compound, space group, system, method, computed band gap [eV]
In5N4P, R3m, -1.5% axial strain in the [0001] direction, HSE06, 0.00